phonons at Γ and the response to a field (r2SCAN) predicts that La2MoO6 (I41/acd) has a static relative permittivity supplied to AMSET of 14.9 and an effective POP energy of 52 meV.
phonons at Γ and the response to a field (r2SCAN+rVV10) gives LuSbTe3 (R-3m) (temperature: 600, bands: hse06, carriers: holes, doping: 19) a static relative permittivity supplied to AMSET of 56.7 and an effective POP energy of 17 meV.
phonons at Γ and the response to a field (r2SCAN) predicts that La3Cu3Sb4 (I-43d, cubic) has a static relative permittivity supplied to AMSET of 27.5 and an effective POP energy of 17 meV.
phonons at Γ and the response to a field (r2SCAN+rVV10) predicts that Ag2InGaTe4 (I-4, tetragonal) (temperature: 900, bands: hse06, carriers: electrons, doping: 19) has a static relative permittivity supplied to AMSET of 12.1 and an effective POP energy of 21 meV.
phonons at Γ and the response to a field (r2SCAN+rVV10) gives In3SbTe3 (Cm, monoclinic) (temperature: 600, bands: hse06, carriers: holes, doping: 19) a static relative permittivity supplied to AMSET of 14.1 and an effective POP energy of 11 meV.
phonons at Γ and the response to a field (r2SCAN+rVV10) predicts that CuSbTeSe (Pnma, orthorhombic) (temperature: 600, bands: hse06, carriers: holes, doping: 19) has a static relative permittivity supplied to AMSET of 24.1 and an effective POP energy of 14 meV.
phonons at Γ and the response to a field (r2SCAN) predicts that Cd5OS4 (I-4m2, tetragonal) has a static relative permittivity supplied to AMSET of 9.9 and an effective POP energy of 39 meV.
phonons at Γ and the response to a field (r2SCAN) gives kesterite-type Cu2ZnSiTe4 (temperature: 600, bands: hse06, carriers: holes, doping: 19) a static relative permittivity supplied to AMSET of 12.5 and an effective POP energy of 25 meV.